First-principles data

interstitial hydrogen close to the interface of m-HfO2(001) with amorphous SiO2, host a-SiO2, depth from interface 2: 3.4 Å, bonded neighbors: 1 O at q = +1, 1 Si at q = -1 by r²SCAN (remark: one site in one model; a metastable level in HSE06; the same calculation in HSE06 missed its lab check) => (0/-1) charge transition level above the VBM of monoclinic HfO2 1.84 eV